Computed values

crystal & space group & system & functional & remark & energy relative to the Cm ordering with 46% unlike pairs [meV atom⁻¹] \\
\hline
In$_{4}$NPAs$_{2}$ & P1, #1 & P1 ordered phase, 50% dissimilar pairs & GGA-PBE & doubtful: it relaxed to a cell whose proportions differ from the given one's by over 8% & -8.872 \\